Simulation summary

## cubic perovskite BaNbO3 [Pm-3m], at 6 GPa
PBEsol+DMFT results
computed energy band gap: 0.00 eV